{"formula": "the gas-phase ligand exchange MoCl5 + AlH(CH3)2 → MoHCl4 + Al(CH3)2Cl", "xc": "ωB97X-D3(BJ)", "ΔSr(T = 298 K, P = 1 bar) [J/(mol K)]": 13.6, "zero-point energy correction to the reaction enthalpy [kJ mol⁻¹]": 5.0}